| formula | case | functional | remark | result |
|---|---|---|---|---|
| otherwise bare AlN(10-10) | reaction Ga(CH3)2* + H* → GaCH3* + CH4(g) (elimination from an adsorbed fragment; the group's CH3 leaves with the other site's H) at two bonded surface atoms (Al-H and N-Ga(CH3)2), 1.23 nm² surface cell | ωB97M-V//r2SCAN+rVV10 | not checked against measurements; the surface rearranged as it relaxed | overall reaction energy, products separated 0.93 eV; reaction energy with products still adsorbed 0.54 eV; desorption energy of the gaseous product 0.39 eV |
| dried amorphous SiO2, with strained, exposed Si and 1.4 free OH per nm² | reaction O-H* + InMe3 → O-InMe2* + CH4 (first ligand exchange), 1.45 nm² supercell | r2SCAN+rVV10 | not checked against measurements; one patch of a glass that a learned potential made | E(separated products) − E(separated reactants) -1.72 eV; energy of the adsorbed products relative to the separated reactants, prior to desorption -1.88 eV; desorption energy of the gas-phase product 0.16 eV |
| the reaction Al(C2H5)(MeCp)* → Al(MeCp)* + C2H5* on Al-terminated D023-ZrAl3(110) | - | RPBE//rev-vdW-DF2 | this method puts whole depositions too far uphill | reaction energy relative to isolated adsorbed species, without coadsorbate interactions -0.37 eV |
| reaction CH3C(CH2)CH2* → tmm* + H* on Al-terminated Ni2Al3(10-11) | tmm: trimethylenemethane | rev-vdW-DF2 | not checked against measurements | reaction energy relative to isolated adsorbed species, without coadsorbate interactions -0.52 eV |
| a-Si:H with C_H = 10 at.% (simulation cell: H12Si108) | reaction Si-H + HCl → Si-Cl + H2 of one molecule with one Si-H bond, one typical site, bond length 1.5 Å, first shell of attacked Si: H 1.50 Å, Si 2.33 Å, Si 2.35 Å, Si 2.48 Å, first shell of leaving H: 1 Si | PBE0-D3(BJ) on r2SCAN+rVV10 geometries | the same calculation in r2SCAN+rVV10 missed its lab check on reaction energies; a learned potential made the glass; some cells of the glass have a lower form | final-state energy relative to the free reactant molecule and pristine glass (by-product in the gas phase, negative if exoergic) -0.51 eV |
| Rh(C2H4)2(acac)* → Rh(C2H4)2* + acac* on Rh(100) | acac: acetylacetonate | RPBE//rev-vdW-DF2 | this method puts whole depositions too far uphill | reaction energy relative to isolated adsorbed species, without coadsorbate interactions -0.92 eV |
| otherwise bare GaAs(110) | reaction Al(CH3)2* → AlCH3* + CH3* (decomposition of an adsorbed fragment; the group's CH3 moves to a surface Ga atom that is bonded to its site, and its Al atom bonds to a surface As atom that is two bonds from its site) at two bonded surface atoms (Ga-CH3 and As-Al(CH3)2), 1.35 nm² surface cell | rev-vdW-DF2//r2SCAN+rVV10 | not checked against measurements; the initial surface has a lower form; the surface rearranged as it relaxed | energy of reaction 0.28 eV; ΔEr to the product at the lowest-energy site found 0.23 eV |
| dimerized Si(100)-(2×1) with one NH2 at the same end of every dimer in the row and one H at the opposite end | etch step (*Si)2(*SiH)Si(NH2) + HCl(g) → (*Si)2SiCl(NH2) + *SiH2 (HCl breaking the Si-Si dimer bond), 1.18 nm² surface cell | rev-vdW-DF2//r2SCAN+rVV10 | not checked against measurements | product energy minus the sum of the isolated reactant energies -1.02 eV |
| bond cleavage in adsorbed SiClI yielding SiI* + Cl* on the Mo/Si termination of tetragonal MoSi2(110) | - | r2SCAN+rVV10//rev-vdW-DF2 | not checked against measurements | reaction energy relative to isolated adsorbed species, without coadsorbate interactions -0.25 eV |
| c-[C(CH2CH)CHCHCHCH]* + O* → c-[C(CH2C)CHCHCHCH]* + OH* on Ir(100) | - | optB88-vdW//rev-vdW-DF2 | not checked against measurements | reaction energy relative to isolated adsorbed species, without coadsorbate interactions -0.14 eV |
| the reaction CHC(C)NH* → CHC(C)N* + H* on Co/Si-terminated CoSi2(110) | - | rev-vdW-DF2 | not checked against measurements | reaction energy relative to isolated adsorbed species, without coadsorbate interactions 0.10 eV |
| the reaction SiI3N(CH3)2* → SiI2N(CH3)2* + I* on Si-terminated Mo5Si3(110) | - | optB88-vdW//rev-vdW-DF2 | not checked against measurements | reaction energy relative to isolated adsorbed species, without coadsorbate interactions -1.88 eV |
| Mo(NH2)(CO)4* → Mo(NH2)(CO)3* + CO* on the Mo/N-terminated β-Mo2N(001) surface | - | RPBE//rev-vdW-DF2 | this method puts whole depositions too far uphill; a ligand is bound by another atom than usual | reaction energy relative to isolated adsorbed species, without coadsorbate interactions 0.37 eV |
| reaction Al(Cp)* → Al* + (Cp)* on Al/Cu-terminated θ-CuAl2(101) | - | RPBE//rev-vdW-DF2 | this method puts whole depositions too far uphill | reaction energy relative to isolated adsorbed species, without coadsorbate interactions 0.52 eV |
| GaF3(01-12) (5-fold-coordinated site) | ligand transfer F* + SiCl(CH3)3 → Cl* + SiF(CH3)3, which hands Cl to a top Ga atom (originally bonded to 5 F), 2.01 nm² surface cell | HSE06-D3(BJ)//r2SCAN+rVV10 | not checked against measurements; the ligand ends on another atom | reaction energy from the most strongly bound state found to the separated products 1.45 eV |
| β-Si3N4(0001) with 6.0 NH2 and 6.0 NH per nm² | reaction N-SiH(NMe2)2* + N → N-Si(NMe2)2* + NH (hydrogen abstraction by a radical; following N-H* + SiH(NMe2)3 → N-SiH(NMe2)2* + HNMe2; the grafted Si is bonded to one NH of the surface), 1.50 nm² cell | r2SCAN+rVV10 | not checked against measurements | E(separated products) − E(separated reactants) 0.43 eV; reaction energy from separated reactants to separated products at the most favorable site found 0.37 eV; energy of the adsorbed products relative to the separated reactants, prior to desorption 0.19 eV; desorption energy of the gas-phase product 0.24 eV |